{"formula": "orthorhombic Co3Pt5", "sg": "Cmmm", "xc": "DFT (r2SCAN)", "mean energy of a set of vacancies [eV]": 1.41}
{"formula": "L12 LaPd3(110) surface", "sg": "Pm-3m", "xc": "DFT (r2SCAN)", "surface energy [J/m²]": 1.35}
{"formula": "Ag3InGa2Se6", "sg": "I-4", "case": "Br on Se's site", "xc": "a hydrogen-like model (on r²SCAN+rVV10's band mass)", "remark": "a hydrogen-like estimate", "defect's donor level, below the conduction-band bottom [eV]": 0.01, "defect's deepest level, from the nearer band edge [eV]": 0.01}
{"formula": "Ag8Cd15Al8RhO32", "sg": "I-4", "xc": "DFT (r2SCAN)", "remark": "the magnetic order is undecided", "largest atomic moment [μB]": 1.89, "magnetisation [T]": 0.04, "lead of parallel spins over the best other order [meV per magnetic atom]": 0.0}
{"formula": "orthorhombic Zr2Al3(010) surface", "sg": "Fdd2", "xc": "r²SCAN+rVV10", "surface energy [J/m²]": 2.26}
{"formula": "hexagonal Nb3GaC2(0001) surface", "sg": "P63/mmc", "xc": "the study of adsorption in the RPA (on RPBE's orbitals and structures)", "energy of CO on one atom less that at its best other site, in the RPA [eV]": 0.65}
{"formula": "orthorhombic MgInCrSe4", "sg": "Imma", "case": "neutral Cr vacancy (VCr)", "xc": "DFT (r2SCAN)", "change of the net moment by a vacancy [μB]": 4}
{"formula": "monoclinic La7YSc8O24", "sg": "Cm", "xc": "hybrid DFT (HSE06)", "volume [Å³ per atom]": 13.1}
{"formula": "Dion–Jacobson layered perovskite CsBa2Nb3O10", "xc": "r²SCAN, with faces that a learned potential relaxed and DFT didn't", "formation energy of a 5 nm particle, from slabs that a learned potential relaxed and DFT didn't [eV per atom]": -2.961}
{"formula": "Ni8Ir", "sg": "I4/mmm", "xc": "DFT (r2SCAN)", "calculated band gap [eV]": 0.00}
{"formula": "NaCl-type indium(III) arsenide", "xc": "DFT (r2SCAN)", "density [g/cm³]": 6.86, "energy above competing phases [meV/atom]": 241, "cohesive energy [eV/atom]": 2.78, "states at Fermi level [per eV per atom]": 0.58, "lab value": "InAs (F-43m): density 5.67 g/cm³; InAs (zinc blende, F-43m): cohesive energy 549 kJ/mol"}
{"formula": "triclinic NaCu5Br12", "sg": "P-1", "xc": "r²SCAN+rVV10", "largest atomic moment [μB]": 0.48, "magnetisation [T]": 0.00, "lead of parallel spins over the best other order [meV per magnetic atom]": -7}
{"formula": "Zr2CSe MAX phase", "sg": "P63/mmc", "xc": "DFT (r2SCAN)", "bulk modulus [GPa]": 159}
{"formula": "rhombohedral HgInPSe(11-20) surface", "sg": "R3m", "xc": "r²SCAN+rVV10", "ionization potential [eV]": 5.53}
{"formula": "ZrAs", "sg": "P213", "xc": "DFT (r2SCAN)", "shear modulus [GPa]": 74.6, "Young's modulus [GPa]": 188}
{"formula": "tetragonal Ni6InSi", "sg": "P4/mmm", "xc": "DFT (LDA)", "net moment [μB per atom]": 0.00}